Simulation summary

1. AuCu$_{2}$GeTe$_{4}$ (I-42m, #121), neutral vacant copper site, 32-atom cell, from the pure elements: HSE06 (remark: doubtful: it includes the strain energy of another functional's geometry) E$_{f}$ 1.2 eV
2. ScAgGa (Immm), (100) surface, 4.5 Å film: r2SCAN density of electronic states g(E) within roughly 0.2 eV on either side of the Fermi level 0.888 states/eV per atom
3. MgNi$_{2}$In (P4/mmm, #123): PBEsol density of electronic states g(E) within roughly 0.4 eV on either side of the Fermi level 0.554 states/eV per atom
4. BeH2 (I-42d), neutral O interstitial, 48-atom cell: DD-r2SCANH theoretical largest E$_{g}$ near the Fermi energy 7.530 eV, theoretical energy of the lowest unoccupied state relative to the highest occupied state 7.530 eV
5. RhNiP (P4/nmm, #129), (100) facet, 6.9 Å film: r2SCAN+rVV10 density of electronic states g(E) within roughly 0.2 eV on either side of the Fermi level 0.462 states/eV per atom
6. 4Hb-TaS2 (P63/mmc), N substituting for S (site 1 of 2), 1 in 24: r2SCAN+D3(BJ) density of electronic states g(E) within roughly 0.4 eV on either side of the Fermi level 0.513 states/eV per atom
7. Ti$_{2}$CO (I4$_{1}$/amd, #141), (110) facet, 7.5 Å film: MACE-MPA-0 (machine-learned potential) γ$_{surf}$ 2.8 J/m²
8. Sb$_{3}$AsTe$_{3}$ (C2/m, #12), neutral tellurium on the antimony site (site 3 of 3), 42-atom cell: LDA density of electronic states g(E) within roughly 0.4 eV on either side of the Fermi level 0.281 states/eV per atom
9. 1T-VSe$_{2}$: TM density of electronic states g(E) within roughly 0.4 eV on either side of the Fermi level 0.703 states/eV per atom, spin polarization near the Fermi level 54.79 %, largest local spin magnetic moment μ$_{spin}$ 1.105 μ_B
10. Ta$_{4}$NbGe$_{3}$ (I4/mcm, #140), (100) facet, 10.1 Å film: PBEsol E$_{vac}$ − E$_{F}$ 4.6 eV
11. Ca$_{2}$Hf$_{3}$ZrIr$_{4}$ (C222, #21): BEEF-vdW theoretical VBM–CBM gap 0.0 eV
12. BaSn2Ge2 (I4/mmm), (100) surface, 7.4 Å film: HSE06 E$_{vac}$ − E$_{F}$ 3.5 eV